| compound | symmetry | system | theory | remark | harmonic mean of the directional hole effective masses [mₑ] |
|---|---|---|---|---|---|
| Ga3Al3Sb2PAs3 | Cm, #8 | +3% [100] uniaxial strain, lateral dimensions fixed | SCAN | - | 0.159 |
| GaAlN2 | C2/m, #12 | - | r²SCAN | - | 0.640 |
| H8N2ClF | F-43m, #216 | at a pressure of 7.5 GPa | HSE | doubtful | 1.536 |
| H3Se2 | P1, #1 | at a pressure of 2 GPa | TASK | - | 1.133 |
| CsK3S2 | P-4m2 | - | optB88-vdW | - | 2.102 |
| Ga2B4As3Sb3 | P3m1, #156 | - | PBEsol+D3 | doubtful: the gap is so narrow that the bands may be inverted | 0.179 |
| CI5NS2 | P-1, #2 | - | r²SCAN+D3(BJ) | doubtful: two programs disagree under rev-vdW-DF2 | 3.806 |
| C4H16Cl6N2Pt | Immm, #71 | - | mBEEF | doubtful | 5.002 |
| P2S3 | Pnma, #62 | - | rev-vdW-DF2 | - | 0.634 |
| Cu6TiWSe8 | F-43m, #216 | - | GGA-PBEsol | - | 0.679 |
| Zn3Hg2S4Se | I-4m2, #119 | - | DFT-LDA | - | 0.177 |
| Sc5Ga3N8 | P2/m, #10 | - | r²SCAN | - | 0.527 |